Calculated properties

r²SCAN run on Ca2Ag2Bi2Se3S3 (space group Pm), on the lattice of Sr2Ag2Bi2Se3S3 finished: CBM effective mass = 0.32 m_0